First-principles data

1. h-BN in P63/mmc, C on N's site next to Mg on B's site, at the measured lattice, charge +1, spin 1/2, about Cs symmetry, nucleus: B with 2 N at 1.42 to 1.45 Å and 1 C at 1.49 Å, 2.93 Å from the atom with the most spin, mean of 2 alike: r2SCAN on HSE06 geometries (remark: in a test radical the isotropic part was over 25% off the all-electron value) isotropic ¹¹B hyperfine coupling a 13.9 MHz, axial ¹¹B hyperfine coupling b (A∥ = a + 2b) -2.22 MHz